Simulation summary

wurtzite ZnO (P63mc, no. 186), N_O-N_O pair, charge +1, spin 1/2, about C1 symmetry, nucleus: Zn with 3 O at 1.95 to 2.00 Å and 1 Zn at 2.57 Å, 5.25 Å from the atom with the most spin | HSE (remark: this charge is never the stable one; the isotropic part lacks core polarization) | isotropic ⁶⁷Zn hyperfine coupling a: 29.9 MHz | axial ⁶⁷Zn hyperfine coupling b (A∥ = a + 2b): 0.86 MHz
monoclinic indium gallium zinc oxide (InGaZnO4) (P2/m, no. 10), Ga_Zn-V_Zn pair, Ga and Zn ordered in rows, charge 0, spin 1/2, about Cs symmetry, nucleus: Zn with 4 O at 1.96 to 2.02 Å, 4.38 Å from the atom with the most spin | DD-PBE0 on HSE06 geometries (remark: this charge is never the stable one; the isotropic part lacks core polarization) | isotropic ⁶⁷Zn hyperfine coupling a: -2.02 MHz | axial ⁶⁷Zn hyperfine coupling b (A∥ = a + 2b): 0.31 MHz